Computed values

Q: What does RPBE ΔSCF on r2SCAN+rVV10 geometries give for a surface Pt atom (bonded to 9 Pt, and to N of the adsorbate; level with the adsorbate-free surface's top heavy atom; one of 3 alike) beside the adsorbed product of the step N2H4 → NHNH2* + H* (N2H4 dissociates at a bond to H) on Pt(111) (clean surface) (at a coverage of 0.94/nm²) (remark: the program warned about the relaxation's electronic state; the product may have lower forms)?
A: The Pt 4f7/2 core-level binding energy (CLBE, Fermi-level reference, aligned to one measured peak) is 71.31 eV and the Pt 4f7/2 binding energy shift relative to the substrate peak is 0.25 eV.